Simulation summary

| formula | symmetry | method | calculated smallest direct gap [eV] |
|---|---|---|---|
| Ca₂Co₃N₃Sr | Cmmm, orthorhombic | HSE | 0.76 |